Compound, Symmetry, Theory, Result
monoclinic ordered Hf0.25Ti0.75WAs2, Cm, r2SCAN, mean distance from Ti to its 8 nearest neighbours 2.717 Å; mean distance from Hf to its 8 nearest neighbours 2.757 Å
monoclinic ordered Zr0.125Ti0.875Se, Cm, r2SCAN, mean distance from Ti to its 8 nearest neighbours 2.735 Å; mean distance from Zr to its 8 nearest neighbours 2.791 Å